{"compound": "RbCo2As2", "space_group": "I4/mmm", "method": "r2SCAN", "heat of formation [eV atom⁻¹]": -0.37}
{"compound": "scandium arsenide(0001) slab", "space_group": "No. 194", "method": "r2SCAN", "surface energy σ [J/m2]": 0.71}